Calculated properties

Compound, Case, Functional, Remark, Result
Si–N bond cleavage in SiF3-N(SiH3)2 (silicon nitride cluster model) via acid hydrolysis with aqueous H3O⁺, "1 further explicit water, etchant at 1 mol/L, associative path", ωB97M-V/SMD//B3LYP-D4, "this method missed its lab check; with so few waters the separated reactants lie too high, so the etchant seems too reactive", "E_elec(RC) rel. to isolated reactants -14.3 kJ mol⁻¹; electronic energy of TS1 (Si–O bond formation) relative to the isolated reactants 19.1 kJ mol⁻¹; electronic energy of intermediate 1 (adduct) referenced to the infinitely separated reactants 7.2 kJ mol⁻¹; ΔE_elec of the H-transfer transition state TS2 vs. separated reactants 24.7 kJ mol⁻¹; electronic energy of the second intermediate (adduct) relative to the isolated reactants -23.9 kJ mol⁻¹; electronic energy change from the separated reactants to the third transition state, in which the Si–N bond is cleaved and H is transferred -2.2 kJ mol⁻¹"
"reaction Si(OH)3-SiH(SiH3)2 + HF2⁻ (Si-Si cleavage, aqueous, Si cluster model)", "3 further explicit waters, etchant at 1 mol/L, associative path", ωB97M-V/SMD//B3LYP-D4, this method missed its lab check, "E_elec(RC) rel. to isolated reactants -57.1 kJ mol⁻¹; electronic energy of TS1 (Si–F bond formation) relative to the isolated reactants -22.5 kJ mol⁻¹; electronic energy of intermediate 1 (adduct) referenced to the infinitely separated reactants -46.9 kJ mol⁻¹; TS2 electronic energy referenced to the free reactants (Si-Si bond-breaking step) -26.6 kJ mol⁻¹; INT2 electronic energy relative to infinitely separated reactants (bond broken, new substituent on the central atom) -63.5 kJ mol⁻¹; electronic energy of TS3 (H transfer) relative to the separated reactants -44.8 kJ mol⁻¹"
Ge-Si bond oxidation in an aqueous medium with H2O2 as the oxidizing agent (SiGe represented by a GeH2F-SiH3 cluster), "3 further explicit waters, etchant at 1 mol/L, multistep oxidation", ωB97M-V/SMD//B3LYP-D4, this method missed its lab check, "E_elec(RC) rel. to isolated reactants -28.6 kJ mol⁻¹; Eel(TS1) − Eel(separated reactants) for Si–O bond formation with H transfer 26.8 kJ mol⁻¹; electronic energy of the intermediate relative to separated reactants, bond intact 27.7 kJ mol⁻¹; electronic energy of the second transition state relative to the separated reactants (Ge-O forms, Ge-Si breaks and O-O breaks) 65.1 kJ/mol; electronic energy of the product complex relative to the isolated reactants -484.7 kJ mol⁻¹"
cleavage of the Ti–O bond by aqueous F⁻ in the Ti(OH)3-OTi(OH)3 cluster model of TiO2, "6 further explicit waters, etchant at 1 mol/L, a path on which the metal first binds the new group", ωB97M-V/SMD//B3LYP-D4, "this method missed its lab check; includes the metal's uptake of water; the metal may hold too few waters; forms with a further bridge, which can be much lower, were left out", "E_elec(RC) rel. to isolated reactants -94.3 kJ mol⁻¹; electronic energy of TS1 (Ti–F bond formation) relative to the isolated reactants -84.2 kJ mol⁻¹; electronic energy of the uncleaved intermediate with a new non-water group attached to the metal, relative to the sum of the isolated reactant energies -120.2 kJ mol⁻¹; electronic energy of the titanium–oxygen bond cleavage transition state (TS2) referenced to the infinitely separated reactants -81.4 kJ mol⁻¹; electronic energy of the product complex relative to the isolated reactants -93.2 kJ mol⁻¹"
"HF2⁻ + NH4⁺ cleavage of the Si-O bond, borosilicate glass cluster model Si(OH)3-OB(OH)2, in water", "3 further explicit waters, etchant at 1 mol/L, its parts already together, associative path", ωB97M-V/SMD//B3LYP-D4, this method missed its lab check, "E_elec(RC) rel. to isolated reactants -56.2 kJ mol⁻¹; electronic energy of TS1 (Si–F bond formation) relative to the isolated reactants -33.1 kJ mol⁻¹; electronic energy of intermediate 1 (adduct) referenced to the infinitely separated reactants -60.4 kJ mol⁻¹; second-step (2 H transfers) transition-state electronic energy relative to the reactants at infinite separation -35.1 kJ mol⁻¹; electronic energy of the second intermediate (adduct) relative to the isolated reactants -54.1 kJ mol⁻¹; E_elec(TS3, Si–O cleavage) − ΣE_elec(isolated reactants) -54.4 kJ mol⁻¹"
reaction of H3PO4 with Ge(OH)3–OSiH3 (model compound for oxidized SiGe) that cleaves the Ge–O linkage in aqueous solution, "2 further explicit waters, etchant at 1 mol/L, associative path", ωB97M-V/SMD//B3LYP-D4, this method missed its lab check, "E_elec(RC) rel. to isolated reactants -45.6 kJ mol⁻¹; electronic energy of TS1 (Ge–O bond formation) relative to the isolated reactants -36.8 kJ mol⁻¹; electronic energy of intermediate 1 (adduct) referenced to the infinitely separated reactants -49.2 kJ mol⁻¹; ΔE_elec of the H-transfer transition state TS2 vs. separated reactants -27.8 kJ mol⁻¹; electronic energy of the second intermediate (adduct) relative to the isolated reactants -31.8 kJ mol⁻¹; E_elec(TS3, Ge–O cleavage) − ΣE_elec(isolated reactants) -29.8 kJ mol⁻¹"
the aqueous cleavage of the Ti-N bond of TiF3-NH2 (a cluster model of the oxidised surface of a nitride of Ti) by HCl, "3 further explicit waters, etchant at 1 mol/L, its parts already together, a path on which the metal first binds the new group", ωB97M-V/SMD//B3LYP-D4, this method missed its lab check; includes the metal's uptake of water; the metal may hold too few waters, "E_elec(RC) rel. to isolated reactants -178.6 kJ mol⁻¹; Eel(TS1) − Eel(separated reactants) for Ti–Cl bond formation with H transfer -121.8 kJ mol⁻¹; electronic energy of the uncleaved intermediate with a new non-water group attached to the metal, relative to the sum of the isolated reactant energies -179.0 kJ mol⁻¹; electronic energy of the titanium–nitrogen bond cleavage transition state (TS2) referenced to the infinitely separated reactants -107.5 kJ mol⁻¹; electronic energy of the product complex relative to the isolated reactants -195.9 kJ mol⁻¹"
"Si(NH2)(OH)2-N(SiH3)2 + NH4⁺/HF2⁻ reaction in water (Si–N cleavage, silicon nitride cluster model)", "3 further explicit waters, etchant at 1 mol/L, its parts already together, associative path", ωB97M-V/SMD//B3LYP-D4, this method missed its lab check, "E_elec(RC) rel. to isolated reactants -70.3 kJ mol⁻¹; electronic energy of TS1 (Si–F bond formation) relative to the isolated reactants -53.6 kJ mol⁻¹; electronic energy of intermediate 1 (adduct) referenced to the infinitely separated reactants -105.1 kJ mol⁻¹; electronic energy of transition state 2, where the silicon–fluorine bond forms, relative to infinitely separated reactants -69.0 kJ mol⁻¹; electronic energy of the second intermediate (adduct) relative to the isolated reactants -106.8 kJ mol⁻¹; electronic energy of TS3 (H transfer) relative to the separated reactants -68.5 kJ mol⁻¹"
the aqueous cleavage of the Sn-O bond of Sn(OH)2F-OSn(OH)3 (a cluster model of SnO2) by H3PO4, "3 further explicit waters, etchant at 1 mol/L, a path on which the metal first binds the new group", ωB97M-V/SMD//B3LYP-D4, "this method missed its lab check; includes the metal's uptake of water; the metal may hold too few waters; forms with a further bridge, which can be much lower, were left out", "E_elec(RC) rel. to isolated reactants -181.3 kJ mol⁻¹; Eel(TS1) − Eel(separated reactants) for Sn–O bond formation with H transfer -179.0 kJ mol⁻¹; electronic energy of the uncleaved intermediate with a new non-water group attached to the metal, relative to the sum of the isolated reactant energies -236.8 kJ mol⁻¹; electronic energy of the product complex relative to the isolated reactants -197.8 kJ mol⁻¹"
the aqueous oxidation of the Si-Si bond of SiH(SiH3)F-SiH3 (a cluster model of silicon) by H2O2 with HF, "3 further explicit waters, etchant at 1 mol/L, its parts already together, multistep oxidation", ωB97M-V/SMD//B3LYP-D4, this method missed its lab check; a structure keeps a stray imaginary mode, E_elec(RC) rel. to isolated reactants -26.6 kJ mol⁻¹
"aqueous cleavage of the Sn-O bond of Sn(OH)3-OGa(OH)2(H2O) (a cluster model of an oxide of In, Ga, Zn or Sn, such as IGZO or ITO) by acid hydrolysis with H3O⁺", "3 further explicit waters, etchant at 1 mol/L, hydrolysis", ωB97M-V/SMD//B3LYP-D4, "this method missed its lab check; includes the metal's uptake of water; the metal may hold too few waters; forms with a further bridge, which can be much lower, were left out", E_elec(RC) rel. to isolated reactants -165.4 kJ mol⁻¹; relative electronic energy of the Sn–O cleavage transition state (separated reactants as zero) -120.4 kJ mol⁻¹
Si-Ge bond oxidation in an aqueous medium with H2O2 as the oxidizing agent (SiGe represented by a Si(GeH3)(OH)2-GeH3 cluster), "4 further explicit waters, etchant at 1 mol/L, multistep oxidation", ωB97M-V/SMD//B3LYP-D4, this method missed its lab check, "E_elec(RC) rel. to isolated reactants -46.3 kJ mol⁻¹; Eel(TS1) − Eel(separated reactants) for Si–O bond formation with H transfer 7.2 kJ mol⁻¹; ΔE_elec of the intermediate (adduct) vs. separated reactants 0.1 kJ mol⁻¹; electronic energy of the second transition state relative to the separated reactants (Ge-O forms, Si-Ge breaks, O-O breaks and 2 H transfers) 24.5 kJ/mol; electronic energy of the product complex relative to the isolated reactants -522.9 kJ mol⁻¹"
the aqueous cleavage of the Si-H bond of Si(SiH3)2(OH)-H (a cluster model of silicon) by water (helped by H3PO4), "3 further explicit waters, etchant at 1 mol/L, associative path", ωB97M-V/SMD//B3LYP-D4, this method missed its lab check, "E_elec(RC) rel. to isolated reactants -37.9 kJ mol⁻¹; E_elec rel. to isolated reactants (TS1, Si-O formation, 2 × H transfer) 39.4 kJ mol⁻¹; electronic energy of intermediate 1 (adduct) referenced to the infinitely separated reactants 26.9 kJ mol⁻¹; ΔE_elec of the H-transfer transition state TS2 vs. separated reactants 48.2 kJ mol⁻¹; electronic energy of the second intermediate (adduct) relative to the isolated reactants 41.0 kJ mol⁻¹; electronic energy of the third transition state relative to the separated reactants (Si-H breaks and H transfer) 54.9 kJ/mol"
the aqueous cleavage of the Ge-H bond of GeH3-H by HF with H3O⁺, "3 further explicit waters, etchant at 1 mol/L, its parts already together, direct path with no adduct", ωB97M-V/SMD//B3LYP-D4, this method missed its lab check, "E_elec(RC) rel. to isolated reactants -14.4 kJ mol⁻¹; electronic energy of the transition state relative to the separated reactants, Ge-F forms, Ge-H breaks and 3 H transfers 91.3 kJ mol⁻¹; electronic energy of the product complex relative to the isolated reactants -21.9 kJ mol⁻¹"
"the aqueous oxidation of the Si-H bond of Si-H at a corner of a ten-atom cage cut from silicon and capped with H, as on a (111) face (a cluster model of silicon) by H2SO5", "3 further explicit waters, etchant at 1 mol/L, its parts already together, one-step oxidation", ωB97M-V/SMD//B3LYP-D4, this method missed its lab check, E_elec(RC) rel. to isolated reactants -24.0 kJ mol⁻¹; electronic energy of the product complex relative to the isolated reactants -459.2 kJ mol⁻¹
the aqueous cleavage of the W-O bond of WO2(OH)-OWO2OH (a cluster model of WO3) by F⁻, "3 further explicit waters, etchant at 1 mol/L, a path on which the metal first binds the new group", ωB97M-V/SMD//B3LYP-D4, "this method missed its lab check; includes the metal's uptake of water; the metal may hold too few waters; forms with a further bridge, which can be much lower, were left out", "E_elec(RC) rel. to isolated reactants -134.2 kJ mol⁻¹; electronic energy of TS1 (W–F bond formation) relative to the isolated reactants -128.2 kJ mol⁻¹; electronic energy of the uncleaved intermediate with a new non-water group attached to the metal, relative to the sum of the isolated reactant energies -169.4 kJ mol⁻¹"